First-principles data

Within PET-OMat-S (machine-learned potential), AlNiY(10-10) (space group P-62m, no. 189) (12.1 Å thick) is found to have a surface energy per unit area of 1.39 J m-2.
Within PET-MAD-S 1.6 (machine-learned potential), the (010) surface of HfMoP2 (space group Imm2) (5.1 Å film) is found to have a surface energy per unit area of 2.52 J m-2.
chalcopyrite AgGaSe2(110) (8.4 Å thick) was studied in PBE (remark: doubtful: it includes the strain energy of another functional's geometry), where its surface energy per unit area equals 0.23 J m-2.
Within LDA, MgO2Zn(110) (space group P4/mmm, no. 123) (8.5 Å thick) (remark: doubtful: it includes the strain energy of another functional's geometry) is found to have a surface energy per unit area of 1.08 J m-2.
Pb2W(0001) (space group P6_222, no. 180) (10.1 Å thick) was studied in PBEsol, where its surface energy per unit area equals 0.63 J m-2.
The (11-20) surface of MnCoSn (space group P63/mmc) (4.3 Å film) was studied in SevenNet-0 (machine-learned potential), where its surface energy per unit area equals 0.97 J m-2.
Within PBEsol, the (10-10) surface of Al5GaN6 (space group P31m) (14.1 Å film) is found to have a surface energy per unit area of 2.40 J m-2.
Within optB88-vdW, beta-Si2W(11-20) (7.6 Å thick) (remark: doubtful: it includes the strain energy of another functional's geometry) is found to have a surface energy per unit area of 1.99 J m-2.
Within PBE, the (110) surface of hafnon (HfO4Si) (7.0 Å thick) is found to have a surface energy per unit area of 1.21 J m-2.
Within PBEsol, beta-GaN(110) (4.8 Å thick) is found to have a surface energy per unit area of 2.01 J m-2.
Within PBE, NiPdSi2(010) (space group P2_1/m, no. 11) (5.1 Å thick) is found to have a surface energy per unit area of 1.42 J m-2.
Within MACE-MPA-0+D3(BJ) (machine-learned potential), the (100) surface of orthorhombic ZnGeN2 (space group Pna21) (10.9 Å film) is found to have a surface energy per unit area of 1.90 J m-2.